{"formula": "Ni5CdO8", "sg": "P1, No. 1", "xc": "PBE+U", "unit cell dimension a [Å]": 5.921, "b [Å]": 5.934, "unit cell dimension c [Å]": 5.943}
{"formula": "Sr3Co2Se5Cl2", "sg": "I4/mmm, No. 139", "xc": "DFT-LDA", "N(E) within ~0.4 eV of EF [states/eV per atom]": 0.590}
{"formula": "ordered Sn0.25Ge0.5Si0.25O2", "sg": "Cmm2, No. 35", "xc": "DFT (PBEsol)", "ΔEf [eV per atom]": -1.98}
{"formula": "La2NiSiO6", "sg": "P4/mmm", "xc": "DFT (PBEsol)", "remark": "not the ground state", "unit cell dimension a [Å]": 3.736, "unit cell dimension c [Å]": 7.708, "crystal density [g/cm3]": 7.108, "average nearest-neighbor distance ⟨dNN⟩ [Å]": 1.969}
{"formula": "CoNiCuAl3", "sg": "Amm2", "xc": "PET-MAD-S 1.6 (machine-learned potential)", "V/N [A^3/atom]": 12.0}
{"formula": "ordered Hf0.25Ti0.75Si", "sg": "Pmmm, No. 47", "case": "(010)-plane biaxial strain: +1%, cell clamped out of plane", "xc": "DFT (PBEsol)", "N(E) within ~0.2 eV of EF [states/eV per atom]": 0.549, "mean in-plane stress σ∥ (positive = tensile) [GPa]": 3.466}
{"formula": "ordered In0.75Ga0.25S", "sg": "Cmmm, No. 65", "case": "in the In3GaSe4 lattice", "xc": "DFT (PBEsol)", "lowest zone-center optical phonon frequency (negative if imaginary) [1/cm]": -154.9}
{"formula": "Zn4S3Se", "sg": "P3m1", "xc": "PET-OMat-S+D3(BJ) (machine-learned potential)", "V/N [A^3/atom]": 20.3}
{"formula": "CoAgAl2", "sg": "P4/mmm, No. 123", "xc": "MACE-MPA-0 (machine-learned potential)", "remark": "without LO-TO splitting", "top zone-centre optical mode [1/cm]": 344}
{"formula": "ScAlN2", "sg": "Cm", "case": "on the lattice of InAlN2", "xc": "DFT (PBEsol)", "average nearest-neighbor distance ⟨dNN⟩ [Å]": 1.970, "mean Sc-site bond distance (CN = 4) [Å]": 2.107}
{"formula": "GeSc2Se2Te2", "sg": "I-4m2, No. 119", "xc": "PET-OMAD-S (machine-learned potential)", "V/N [A^3/atom]": 25.2}
{"formula": "B2 NiAl", "sg": "Pm-3m, No. 221", "case": "+1% (001) biaxial strain", "xc": "DFT (PBE)", "N(E) within ~0.2 eV of EF [states/eV per atom]": 0.429, "average Fermi velocity [10⁵ m/s]": 7.213, "total energy per atom referenced to zero strain [meV per atom]": 0.764, "mean in-plane stress σ∥ (positive = tensile) [GPa]": 1.235}